- SnCoIrSc (No. 216), (110) surface plane, thickness t = 4.4 Å: HSE06 hybrid DFT (remark: doubtful) N(E) within ~0.2 eV of E_F 0.276 states/eV per atom
- Te₂As₂S (No. 2): rVV10 average volume per atom 29.4 Å³/atom
- Ti2Ge (P63/mmc), (11-20) surface, 13.4 Å film: DFT (PBEsol) calculated E_gap 0.00 eV
- Cu₁₃Au₂ (No. 2), mercury substituting for gold, on 1 of 4 sublattice sites: SOGGA N(E) within ~0.4 eV of E_F 0.302 states/eV per atom
- Sn₃Ni₂, (0001)-cut slab, roughly 12 Å in thickness, outermost Sn sites occupied by In: HSE12s calculated E_gap 0.00 eV
- Ni₃CoTi₄ (No. 38): r2SCAN meta-GGA volumetric mass density 6.651 g/cc, mean nearest-neighbour distance 2.515 Å, a-axis lattice constant 4.069 Å, lattice constant b 2.829 Å, unit cell dimension c 18.50 Å, mean bond length at the Co site for 11-fold coordination 2.630 Å
- PdCd3 (P63/mmc): DFT (PBEsol) N(E) within ~0.4 eV of E_F 0.363 states/eV per atom
- Sb₂Se₂Te (No. 166), iodine substituting for tellurium, on 1 of 7 sublattice sites: SCAN+rVV10 (remark: doubtful: it includes the strain energy of another functional's geometry) substitutional energy -0.01 eV
- CaV2B6 (Immm): r2SCAN meta-GGA calculated E_gap 0.00 eV
- InCuMgTe₃ (No. 8), (010) surface plane, thickness t = 4.4 Å: DFT (PBEsol) specific surface energy 0.30 J m⁻²
- Al₈In (No. 139), (001) surface plane, thickness t = 4.0 Å: r2SCAN meta-GGA (remark: doubtful) N(E) within ~0.2 eV of E_F 0.466 states/eV per atom
- ordered BaAg₂Sb₀.₅As₁.₅ (No. 115), neutral arsenic-site vacancy (4-fold site), 30-site supercell: r2SCAN meta-GGA (remark: doubtful: the average over energy may be far from the value at the Fermi level itself, and can even change the other way) N(E) within ~0.4 eV of E_F 0.278 states/eV per atom
- NiPd3Cu2Sn2 (Pmmm): MACE-MPA-0 (machine-learned potential) bulk modulus B 128 GPa
- NbFr₂SeBr₅ (No. 107), (100) surface plane, thickness t = 11.3 Å: HSE12 calculated E_gap 2.75 eV
- Heusler AlCo₂Ti, copper substituting for titanium, Cu doping level: 25%: DFT-LDA N(E) within ~0.4 eV of E_F 0.703 states/eV per atom, total magnetic moment per cell 0.000 μB, maximum local spin moment 0.000 μB
- Sn₄Ni₂Pd (No. 12), (110) surface plane, thickness t = 7.8 Å: DFT (PBEsol) specific surface energy 1.19 J m⁻²